Computed values

MACE-MPA-0 (machine-learned potential) predicts that ZrGeO4 (space group I41/amd, No. 141) has a bulk modulus B_0 of 188 GPa. As measured, ZrGeO4 (I41/a) has a bulk modulus of 238 GPa.